DFT results

With r²SCAN, we obtain for Si₈₃N₁₇ glass (density 2.321 g/cm³) (remark: a learned potential made the glass) a static dielectric constant of 13.4.